DFT results

H-covered Si(111) with one adatom bound to each topmost Si, etch step (*Si)SiHCl2 → *SiH + SiCl2(g) (SiCl2 leaving), simulation box with 1.15 nm² in-plane area
functional: HSE06-D3(BJ)//r2SCAN+rVV10
remark: its k-points omit Γ, so the gap may be too wide
computed initial thin-slab band gap including surface states: 1.85 eV
highest occupied level of the slab relative to the vacuum level before reaction: -5.57 eV
E_LUMO (slab, before reaction, vs. vacuum): -3.72 eV
computed band gap of the thin slab at the transition state, including surface states: 1.82 eV
computed band gap Eg of the thin slab after reaction (surface states included, any gas-phase product removed): 1.85 eV
vacuum-referenced energy of the slab's highest occupied state after reaction and desorption of any volatile product: -5.27 eV

the Σ9 (771)/(-5-57)[1-10] asymmetric tilt grain boundary in fcc Al
functional: PBEsol + Landauer transport
remark: the same calculation in r2SCAN missed its lab check
AR: 0.385 fΩ m²
average probability that an electron coming from the (771) grain is reflected: 35.5 %
average probability that an electron coming from the (-5-57) grain is reflected: 36.6 %
Landauer conductance per unit cross-sectional area: 0.9367 ×10¹⁵ S/m²

aqueous-phase ligand exchange [Pt(H2O)4]²⁺ + C3H3N2⁻ → [Pt(C3H4N2)(OH)(H2O)2]⁺ + H2O, ligand, in any protonation state: imidazole
functional: ωB97M-V/SMD//B3LYP-D4 with no outer waters
remark: this method missed its lab check; the method's mean absolute error on like measurements is 8.1 log units
log10 of the stability constant at 25 °C: 34.0
standard Gibbs energy of reaction (ΔrG°) at 25 °C: -194.0 kJ/mol

the gas-phase dissociative electron attachment e⁻ + SiH2BrI → SiH2Br⁻ + I
functional: CCSD(T)//ωB97X-D3(BJ)
remark: not checked against measurements
thermochemical threshold Eth(0 K): 1.07 eV

amorphous SiO2 with 4.1 Si-CH3 groups/nm², C atom (in a molecule with no bond to the surface; bonded to 3 H and C; 1.5 Å above the adsorbate-free surface's top heavy atom) of intact adsorbed (3-aminopropyl)triethoxysilane, adsorbate coverage of 0.69 per nm²
functional: PBEsol ΔSCF on r2SCAN+rVV10 geometries
remark: its lab check passed, but had no case like this; one small patch, and a learned potential made the glass
C 1s binding energy (referenced to the vacuum level of the adsorbate-free surface, calibrated to one measured line): 289.59 eV

hydrogen atom bound to the bare copper(110) surface, 0.93 adsorbates per nm²
functional: vdW-DF2
shortest interfacial H-Cu bond, adsorbate H to substrate Cu: 1.67 angstrom

atomic I adlayer on Si-terminated HfSi(210) (b < c < a), slab area 1.07 × 10⁻¹⁴ cm² per cell
functional: optB88-vdW//rev-vdW-DF2
remark: not checked against measurements; at best metastable in rev-vdW-DF2
mean reaction energy per adsorbate for forming the adlayer from I2(g), at 8.4 nm⁻²: -1.22 eV

Bi adatom on free-standing single-layer hexagonal BN with a four-atom vacancy (one N plus its three nearest neighbours) whose 6 rim atoms are singly H-terminated
functional: r2SCAN+rVV10
remark: this method missed its lab check
adsorption energy at the most stable site, relative to the isolated atom (positive = bound): 0.24 eV
saddle-point energy for passing through, measured from the free-atom limit: 2.49 eV
formation energy at the most stable site, referenced to bulk Bi: 2.30 eV
energy change on moving one Bi atom from the bulk to the transition state for crossing the sheet: 5.04 eV
energy of the lowest-energy site referenced to the adatom on the pristine sheet: -0.07 eV
transition-state energy for passing through the sheet, relative to an adatom on the pristine sheet: 2.67 eV

4H-SiC in P63mc, interstitial C next to interstitial H, 4H polytype, charge -1, on the C site with 4 Si at 1.88 to 1.90 Å
functional: r²SCAN
QTAIM charge of a single C atom 2.4 Å away from the defect centre: -2.70 e
QTAIM charge of a single Si atom 2.5 Å away from the defect centre: 2.71 e
QTAIM charge of a single Si atom 2.6 Å away from the defect centre: 2.70 e
QTAIM charge of a single C atom 2.6 Å away from the defect centre: -2.69 e
QTAIM charge of a single Si atom 2.8 Å away from the defect centre: 2.72 e
QTAIM charge of a single C atom 2.9 Å away from the defect centre: -2.73 e

amorphous Al2O3 with 7.2 OH per 100 Å² of surface, inhibitor layer of tris(dimethylamino)(methyl)silane (bound by SiMe(NMe2)3 + H* → SiC5H15N2* + C2H7N), 1.11 nm² of surface per supercell
functional: r2SCAN+rVV10
remark: this method missed its lab check on layers' densities and losses; one patch of a glass that a learned potential made; the full layer is bonded otherwise than a lone molecule; the slab has a lower form
differential adsorption reaction energy per molecule, 0.9 → 1.8 molecules/nm² (negative = exothermic): -1.38 eV
differential adsorption reaction energy per molecule, 1.8 → 2.7 molecules/nm² (negative = exothermic): -0.38 eV

Y,Ti-codoped polar orthorhombic (Pca2_1) Hf0.5Zr0.5O2 with Y on 6.25% and Ti on 3.12% of the cation sites and compensating vacancies on 1.56% of the O sites, zero stress, one Zr15Hf14Y2TiO63 special quasirandom structure (SQS)
functional: GGA-PBEsol
remark: not checked against measurements
Hill average of the bulk modulus, KH: 208 GPa
VRH shear modulus: 98 GPa

gas-phase dissociative electron attachment e⁻ + Ta(SiMe3)F4 → Ta(SiMe3)F3 + F⁻
functional: B2GP-PLYP-D3(BJ)//ωB97X-D3(BJ)
remark: not checked against measurements
thermochemical threshold Eth(0 K): 2.79 eV

interstitial H in amorphous In2O3, charge -1, with H bonded to In at 1.75 Å, In at 2.23 Å, and 2.38 Å from the nearest O
functional: r²SCAN
remark: a learned potential made the glass; this method's wavenumbers just missed their lab check
highest-frequency H vibrational mode (harmonic): 1726 cm⁻¹
Bader atomic charge of H: -0.42 e

reaction Sc(cyclo[C(CH2)CHCHCHCH])(MeCp)* → Sc(MeCp)* + cyclo[C(CH2)CHCHCHCH]* on Al/Sc-terminated Al3Sc(111)
functional: r2SCAN+rVV10//rev-vdW-DF2
remark: this method puts whole depositions too far uphill
reaction energy with each species adsorbed separately: -0.10 eV

ion-pair production in the gas phase (e + COBr → CBr⁺ + O⁻ + e)
functional: B2GP-PLYP-D3(BJ)//ωB97X-D3(BJ)
remark: not checked against measurements
thermochemical threshold Eth(0 K): 14.92 eV

gas-phase ion-pair formation e⁻ + GeH2MeCl → GeH2Me⁺ + Cl⁻ + e⁻
functional: PBE0-D3(BJ)//ωB97X-D3(BJ)
remark: not checked against measurements
thermochemical threshold Eth(0 K): 8.01 eV